Compound & Case & Theory & Remark & Result \\
\hline
gas-phase reaction between Nb(N(CH₃)₂)5 and Al(CH₃)₃ that forms Nb(N(CH₃)₂)4(CH₃) and Al(N(CH₃)₂)(CH₃)₂ & - & ωB97M-V//ωB97X-D3(BJ) & not checked against measurements & enthalpy change from reactants to products at 298 K -11.0 kJ mol⁻¹; Gibbs free energy change for the reaction at 100 °C and 1 bar -19.1 kJ mol⁻¹; Gibbs free energy change for the reaction at 200 °C and 1 bar -21.2 kJ mol⁻¹; Gibbs free energy change for the reaction at 300 °C and 1 bar -23.2 kJ mol⁻¹; Gibbs free energy change for the reaction at 400 °C and 1 bar -25.3 kJ mol⁻¹ \\
the gas-phase oxidative addition Ir(Me-amd)(CO) + H2 → IrH2(Me-amd)(CO) & Me-amd: N,N'-dimethylacetamidinate & PW6B95-D3(BJ)//ωB97X-D3(BJ) & the same calculation in ωB97M-V missed its lab check on transition metals' reaction enthalpies & enthalpy change from reactants to products at 298 K -167.4 kJ mol⁻¹ \\
gas-phase reaction Ti(N(CH3)2)4 + cyclo[NHSiH2NHSiH2] → Ti(NHSiH2NHSiH2N(CH3)2)(N(CH3)2)3 & second reactant: a molecular model of a silazane ring of two Si; surface modeled: silicon nitride & PBE0-D3(BJ)//ωB97X-D3(BJ) & not checked against measurements; a structure keeps a stray imaginary mode & enthalpy change from reactants to products at 298 K -117.8 kJ mol⁻¹ \\
gas-phase addition MoO₂(pentane-2,4-dionato)2 + HI → MoO(pentane-2,4-dionato)2(OH)I & acac: acetylacetonate & ωB97M-V//ωB97X-D3(BJ) & not checked against measurements & enthalpy change from reactants to products at 298 K 30.6 kJ mol⁻¹; Gibbs free energy change for the reaction at 100 °C and 1 bar 88.1 kJ mol⁻¹; Gibbs free energy change for the reaction at 200 °C and 1 bar 103.5 kJ mol⁻¹; Gibbs free energy change for the reaction at 300 °C and 1 bar 118.6 kJ mol⁻¹; Gibbs free energy change for the reaction at 400 °C and 1 bar 133.6 kJ mol⁻¹ \\
the gas-phase protolysis Ga(CH3)3 + PH3 → Ga(CH3)2(PH2) + CH4 & - & r2SCAN-D4//ωB97X-D3(BJ) & - & enthalpy change from reactants to products at 298 K -66.6 kJ mol⁻¹ \\
gas-phase oxidative addition Pt(acac)2 + CH3OH → PtH(CH3O)(acac)2 & acac: acetylacetonate & ωB97M-V//ωB97X-D3(BJ) & this method missed its lab check on transition metals' reaction enthalpies & enthalpy change from reactants to products at 298 K 99.5 kJ mol⁻¹; Gibbs free energy change for the reaction at 100 °C and 1 bar 159.5 kJ mol⁻¹; Gibbs free energy change for the reaction at 200 °C and 1 bar 176.2 kJ mol⁻¹; Gibbs free energy change for the reaction at 300 °C and 1 bar 192.9 kJ mol⁻¹; Gibbs free energy change for the reaction at 400 °C and 1 bar 209.4 kJ mol⁻¹ \\
the gas-phase protolysis PtF6 + CH3CH(CH3)OH → Pt(CH3CH(CH3)O)F5 + HF & - & r2SCAN-D4//ωB97X-D3(BJ) & the same calculation in ωB97M-V missed its lab check on transition metals' reaction enthalpies; a species has a lower, rearranged form; strong spin-orbit coupling is left out & enthalpy change from reactants to products at 298 K -125.7 kJ mol⁻¹ \\
homogeneous gas-phase protolytic reaction between NiCl₂ and HBr producing NiBrCl and HCl & - & CCSD(T)//ωB97X-D3(BJ) & the same calculation in ωB97M-V missed its lab check on transition metals' reaction enthalpies & enthalpy change from reactants to products at 298 K -13.5 kJ mol⁻¹ \\
gas-phase ligand exchange WO₂Cl₂ + CH₃C(O)OH → WO₂(CH₃C(O)O)Cl + HCl & - & ωB97M-V//ωB97X-D3(BJ) & this method missed its lab check on transition metals' reaction enthalpies & enthalpy change from reactants to products at 298 K -4.4 kJ mol⁻¹; Gibbs free energy change for the reaction at 100 °C and 1 bar 6.4 kJ mol⁻¹; Gibbs free energy change for the reaction at 200 °C and 1 bar 9.7 kJ mol⁻¹; Gibbs free energy change for the reaction at 300 °C and 1 bar 12.9 kJ mol⁻¹; Gibbs free energy change for the reaction at 400 °C and 1 bar 16.0 kJ mol⁻¹ \\
homogeneous gas-phase protolytic reaction between RuClF(CO)₃ and HF producing RuF₂(CO)₃ and HCl & - & CCSD(T)//ωB97X-D3(BJ) & the same calculation in ωB97M-V missed its lab check on transition metals' reaction enthalpies & enthalpy change from reactants to products at 298 K 58.0 kJ mol⁻¹ \\
gas-phase protolysis TiCpCl3 + HI → TiCl3I + CpH & - & PBE0-D3(BJ)//ωB97X-D3(BJ) & the same calculation in ωB97M-V missed its lab check on transition metals' reaction enthalpies & enthalpy change from reactants to products at 298 K 38.9 kJ mol⁻¹ \\
gas-phase formation of SiH₂ClCH₃ and AlH₂(CH₃) from SiHCl(CH₃)₂ and AlH₃ via ligand exchange & - & ωB97M-V//ωB97X-D3(BJ) & not checked against measurements & enthalpy change from reactants to products at 298 K 8.5 kJ mol⁻¹; Gibbs free energy change for the reaction at 100 °C and 1 bar -0.9 kJ mol⁻¹; Gibbs free energy change for the reaction at 200 °C and 1 bar -3.1 kJ mol⁻¹; Gibbs free energy change for the reaction at 300 °C and 1 bar -5.1 kJ mol⁻¹; Gibbs free energy change for the reaction at 400 °C and 1 bar -7.1 kJ mol⁻¹ \\
Ta(CH₂)(CH₃)₂Cl₂ + CHF₃ abstraction channel of the gas-phase Ta(CH₃)₃Cl₂ + CF₃ reaction & - & PBE0-D3(BJ)//ωB97X-D3(BJ) & the same calculation in ωB97M-V missed its lab check on transition metals' reaction enthalpies & enthalpy change from reactants to products at 298 K -32.7 kJ mol⁻¹ \\
gas-phase reaction HfCp2Cl2 + cyclo[OSiH2OSiH2] → Hf(OSiH2OSiH2(cyclo[CHCHCHCHCH]))CpCl2 & second reactant: a molecular model of a siloxane ring of two Si; surface modeled: silica & PW6B95-D3(BJ)//ωB97X-D3(BJ) & not checked against measurements & enthalpy change from reactants to products at 298 K -57.6 kJ mol⁻¹ \\
insertion RhCl(CO)₂(g) + SiHCl(g) → Rh(SiHCl₂)(CO)₂(g) & - & PBE0-D3(BJ)//ωB97X-D3(BJ) & the same calculation in ωB97M-V missed its lab check on transition metals' reaction enthalpies; an atom bridges the metal and another atom in the product & enthalpy change from reactants to products at 298 K -280.4 kJ mol⁻¹ \\